Calculated properties

formula & symmetry & theory & result \\
\hline
Sr3Ag2Sn3 & Cmcm & r²SCAN & plasma frequency 2.81 eV; rms Fermi velocity 4.45 ×10⁵ m/s; resistivity times mean free path 29.5 ×10⁻¹⁶ Ω m²; lowest plasma frequency 2.14 eV; highest plasma frequency 3.59 eV; resistivity times mean free path along best axis 18.6 ×10⁻¹⁶ Ω m² \\
lead fluoride sulfate & C2/c & r²SCAN & mean electron effective mass 1.10 m_e \\
C12H17Cl2N2O3Re & P1 & r2SCAN+rVV10 & hole mass (at 10° from [111]) 16 m_e \\
NbCoRuIr & Pmmm & r²SCAN & sizes of spin moments (with spin-orbit coupling, Co) 1.37 μB \\
ScMgRhIn3 & Pmma & r²SCAN & colour CIELAB (L*) 81; colour CIELAB (a*) 0.00; colour CIELAB (b*) 2; colour CIELAB (C*) 2 \\
Li4PaPu3S8 & R-3m & r²SCAN & sizes of spin moments (with spin-orbit coupling, Pa) 0.93 μB; sizes of spin moments (with spin-orbit coupling, Pu) 4.68 μB; net spin moment (with spin-orbit coupling) 16.45 μB per formula unit \\
Y2Ni5Zn12 & R-3m & r²SCAN & plasma frequency 3.33 eV; rms Fermi velocity 3.46 ×10⁵ m/s; resistivity times mean free path 16.4 ×10⁻¹⁶ Ω m²; lowest plasma frequency 3.05 eV; highest plasma frequency 3.83 eV; resistivity times mean free path along best axis 12.5 ×10⁻¹⁶ Ω m² \\
MoCo3Al2 & P4/mmm & r²SCAN & log moment slope with log volume 3.49; hydrostatic bulk modulus 169 GPa \\
AuIn & Cmcm & r²SCAN & field gradient Vzz (In) 3.31 ×10²¹ V/m²; field gradient's asymmetry (In) 0.32; quadrupole coupling size (In) 61.8 MHz; highest NQR line (In) 10.2 MHz \\
Pt8InGa2 & C2/m & r²SCAN & states at Fermi level with spin-orbit coupling 0.56 per eV per atom \\
LaNiSiH & P4/nmm & r²SCAN & interband ε2 (0.5 eV) 17; interband ε2 (0.75 eV) 26; interband ε2 (1 eV) 12; interband ε2 (1.25 eV) 6.2; interband ε2 (1.5 eV) 5.5; interband ε2 (2 eV) 17 \\
Magnéli phase V9O17 & - & r2SCAN+U & elastic constant (C11) 351 GPa; elastic constant (C12) 156 GPa; elastic constant (C13) 145 GPa; elastic constant (C22) 393 GPa; elastic constant (C23) 119 GPa; elastic constant (C33) 354 GPa \\
Ag3Sc3TiTe8 & R-3m & HSE & calculated least direct gap 0.56 eV; calculated band gap with spin-orbit coupling 0.00 eV \\
SrAg2InSn & Imm2 & r²SCAN & permittivity at 633 nm (ε1) 7.1; permittivity at 633 nm (ε2) 16 \\
Ti6GaP2 & P-62m & r²SCAN & nearest neighbours (Ti–Ga) 2.49 Å; nearest neighbours (Ti–P) 2.52 Å \\
Li3ScTi2S6 & P-1 & r2SCAN shifted to the HSE06 gap & refractive index at 589 nm (at 40° from c) 0.72; refractive index at 589 nm (at 3° from a) 1.47; refractive index at 589 nm (at 33° from b) 2.42 \\
Y5Pd2Sb & I4/mcm & r²SCAN & field gradient Vzz (Pd) 6.64 ×10²¹ V/m²; field gradient's asymmetry (Pd) 0.55; quadrupole coupling size (Pd) 106 MHz; highest NQR line (Pd) 30.2 MHz; field gradient Vzz (Sb) 2.46 ×10²¹ V/m²; field gradient's asymmetry (Sb) 0.00 \\
CaCoIn6 & P4/mmm & r²SCAN & volume 24.2 Å³/atom \\
FeNi2Pt6 & P42/mnm & r²SCAN & electrons per atom (filled shells, Fe 3d) 6.4; band centre from the Fermi level (filled shells, Fe 3d) -4.06 eV; electrons per atom (filled shells, Ni 3d) 8.7; band centre from the Fermi level (filled shells, Ni 3d) -2.08 eV; electrons per atom (filled shells, Pt 5d) 9.0; band centre from the Fermi level (filled shells, Pt 5d) -3.61 eV \\
Ni(SO4)2 & R3 & r2SCAN+U & net magnetic moment 0.24 μB/atom \\
Cs2LiCaI5 & Cmc21 & r2SCAN+rVV10 & nearest neighbours (Li–I) 2.67 Å; nearest neighbours (Ca–I) 3.06 Å; nearest neighbours (Cs–I) 3.70 Å \\
Ti4AsPN2 & P-6m2 & r²SCAN & absorption of a small sphere in water (400 to 700 nm) 13 μm²/μm³; absorption of a small sphere in water (700 to 1350 nm) 4.6 μm²/μm³ \\
PdSiF6 & R-3 & r²SCAN & Curie temperature 3.6 K; mean field temperature 4.7 K; Curie Weiss temperature 4.7 K; magnon bandwidth 1.7 meV; spin wave stiffness 4.7 meV Å²; exchange stiffness 0.04 pJ/m \\
BaIrSi & Cmce & r²SCAN & permittivity at 633 nm (ε1) 2.2; permittivity at 633 nm (ε2) 8.5 \\
Ga8Al & P-1 & r²SCAN & mean Bader charge (Ga) -0.07 e; mean Bader charge (Al) 0.56 e \\
C7H11NNiO8 & P-1 & r2SCAN+U+rVV10 & other spins edge below the valence band top 0.64 eV; other spins edge above the conduction band bottom 0.03 eV \\
C4H14MgN2O10P2 & P21 & r2SCAN+rVV10 & field gradient Vzz (Mg) 0.60 ×10²¹ V/m²; field gradient's asymmetry (Mg) 0.85; quadrupole coupling size (Mg) 2.89 MHz; highest NQR line (Mg) 0.783 MHz \\
NiRuAs & F-43m & r²SCAN & states at the Fermi level per eV per atom of its element (Ni 3d) 0.39; states at the Fermi level per eV per atom of its element (Ru 4d) 0.75; states at the Fermi level per eV per atom of its element (As 4s) 0.035; states at the Fermi level per eV per atom of its element (As 4p) 0.13 \\
Pd5Ga & Cmmm & r²SCAN & reflectance (450 nm) 57 %; reflectance (550 nm) 63 %; reflectance (633 nm) 68 %; reflectance (650 nm) 68 % \\
Li2CrV3O8 & C2/c & HSE & calculated least direct gap 1.59 eV \\
Y2AuB2 & Cmmm & r²SCAN & interband ε2 (3 eV) 7.2; interband ε2 (5 eV) 6.4 \\
Nb2Po4OCl10 & P-1 & r2SCAN+rVV10 & quadrupole coupling size (O) 0.604 MHz; highest NQR line (O) 0.178 MHz \\